DFT results

crystal & space group & method & result \\
\hline
LaPd₄GaAl₂ intermetallic & R3̄m & r²SCAN & shortest Pd–Ga distance 2.51 Å; shortest Pd–Al distance 2.55 Å; shortest La–Pd distance 3.16 Å \\
Pd₅Pt₂Cu intermetallic & I4/mmm & r²SCAN & Pd 4d electron count per atom (filled states) 9.3; centroid of the occupied Pd 4d PDOS (E_F = 0) -2.67 eV; Pt 5d electron count per atom (filled states) 9.0; centroid of the occupied Pt 5d PDOS (E_F = 0) -3.03 eV; Cu 3d electron count per atom (filled states) 9.8; centroid of the occupied Cu 3d PDOS (E_F = 0) -1.97 eV \\